First-principles data

KRb5Au2Br4 (C2/m, No. 12) by HSE06 hybrid DFT -> cell volume per atom 42.5 Å³/atom
Ag3Cu2InSn2 (Pm, No. 6) by SG4 -> mean density of states in a window of roughly ±0.4 eV centred on EF 0.326 states/eV per atom
Mg2La2N2SO (Pm, No. 6) by r2SCAN meta-GGA (remark: doubtful: the cell and its end members may not have kept one structure) -> MgLaNO–MgLaNS mixing energy (Pmc21 endmembers as reference) 70.98 meV per atom
YPt5As (P4/mmm, No. 123), neutral Pt vacancy (10-fold site), calculated in a cell of 28 atoms by DFT-LDA -> mean density of states in a window of roughly ±0.4 eV centred on EF 0.279 states/eV per atom
In2GaAlAs4 (Pm, No. 6), Te substitutional on As (next to 1 Ga and 3 In), 1/16 substitution by HSE06 hybrid DFT -> calculated width of the largest electronic gap close to EF 0.691 eV, calculated HOMO-LUMO gap 0.000 eV
BaNiGe2 (R-3m, No. 166) by DFT (PBEsol) -> ΔHf -0.54 eV atom⁻¹
Zr5NbCN5 (P4/mmm, No. 123), neutral Zr vacancy (next to 1 C and 5 N), 48-atom host supercell, chemical potentials taken from the elemental phases by r2SCAN+D3(BJ) -> ΔEf 4.32 eV
K2PbSnAs2 (P3m1) by DFT (PBEsol) -> ΔHf -0.35 eV atom⁻¹
Cu4CdHgSn2Te8 (Amm2, No. 38) by vdW-DF-cx (remark: doubtful: it includes the strain energy of another functional's geometry) -> Cu2CdSnTe4–Cu2HgSnTe4 mixing energy (I-42m endmembers as reference) 0.030 meV per atom
Fe3Co2 (I4/mmm), (001) surface, 14.1 Å film by MACE-MPA-0 (machine-learned potential) -> γ_surf 2.57 J m-2
TaRuCoZn (F-43m, No. 216), (110) face, 4.2 Å thick film by r2SCAN meta-GGA -> γ_surf 2.49 J m-2
Sc2ZnAl3 (P63/mmc, No. 194), (10-10) face, 13.8 Å thick film by HSE06 hybrid DFT -> mean density of states in a window of roughly ±0.2 eV centred on EF 0.575 states/eV per atom
Cu4Au4In (Cm, No. 8) by r2SCAN-L -> mean density of states in a window of roughly ±0.4 eV centred on EF 0.289 states/eV per atom
Cd3Zn2S2Te3 (R3m) by Stillinger-Weber (force field) -> compression modulus 57 GPa
GeS2 (I-42d), Ga substituting for Ge, 1 in 16 by r2SCAN meta-GGA -> a 5.633 Å, c 9.110 Å, average of the 4 shortest interatomic distances from the doping site 2.277 Å, relative change in volume per atom -0.605 %
Cs4RhO4 (C2/m) by r2SCAN meta-GGA -> maximum local spin moment 1.630 Bohr magnetons, median optical transition energy 6.058 eV
Mg2AlGa3Ge2N8 (Cm, No. 8) by DFT (PBEsol) -> cell volume per atom 11.5 Å³/atom
Mg3Rh3Bi (R-3m, No. 166), As substitutional on Bi, 1/4 substitution by DFT (PBEsol) -> substitutional energy -0.71 eV
BaAuSn (P-6m2, No. 187) by SG4 (remark: doubtful: it includes the strain energy of another functional's geometry) -> ΔHf -0.70 eV atom⁻¹
Ti3NbRu4 (P4/mmm), (110) surface, 10.8 Å film by DFT (PBEsol) -> calculated energy band gap 0.00 eV
Ba3Zr2TaO9 (P-3m1, No. 164), neutral Zr-on-Ba antisite defect (site 2 of 2), 30-atom host supercell, chemical potentials taken from the elemental phases by DFT (PBEsol) -> ΔEf 3.72 eV
rock-salt ScS (Fm-3m), B substituting for S, 12.5% B by OFR2 -> mean density of states in a window of roughly ±0.4 eV centred on EF 0.387 states/eV per atom
Ta4VPd (Amm2, No. 38) by DFT (PBEsol) -> mean density of states in a window of roughly ±0.4 eV centred on EF 0.940 states/eV per atom, V5Pd–Ta5Pd mixing energy (Cmmm endmembers as reference) 15.12 meV per atom
Na2Li2ZrO4 (C2/m), neutral Li interstitial, 27-atom cell by vdW-DF-cx -> calculated width of the largest electronic gap close to EF 3.082 eV, calculated HOMO-LUMO gap 0.000 eV
Pd6CuAl2 (Fmmm), (001) surface, 18.2 Å film by MS-B86bl -> mean density of states in a window of roughly ±0.2 eV centred on EF 0.311 states/eV per atom
La2Pt3InGa4 (P-4m2, No. 115), neutral interstitial Pt, 30-atom host supercell, chemical potentials taken from the elemental phases by BEEF-vdW (remark: doubtful: it includes the strain energy of another functional's geometry) -> ΔEf 1.02 eV
HgZnSeTe (P3m1, No. 156) by Stillinger-Weber (force field) -> elastic tensor component C44 18.54 GPa, Poisson's ratio from the Hill-averaged bulk and shear moduli 0.339, speed of sound (longitudinal, polycrystalline) 3.349 km s⁻¹, shear sound speed (polycrystalline) 1.653 km s⁻¹, θD^el 181.9 K
monoclinic gallium sesquiselenide by r2SCANh -> calculated width of the largest electronic gap close to EF 2.182 eV, calculated HOMO-LUMO gap 2.182 eV; vs experiment: band gap = 1.98 eV (β, 300 K, indirect, optical absorption)
Fe3Co2Pt (P-3m1, No. 164), (10-10) face, 14.0 Å thick film by HSE06 hybrid DFT -> work function φ 4.12 eV
HfNiPdSn (F-43m) by DFT (PBEsol) -> calculated energy band gap 0.00 eV
CrAs2 (chromium diarsenide) (Cmc21, No. 36), (010) face, 11.3 Å thick film by HSE06 hybrid DFT -> work function φ 5.32 eV
Ir8Pt (I4/mmm, No. 139), (101) face, 13.9 Å thick film by HSE06 hybrid DFT -> calculated energy band gap 0.00 eV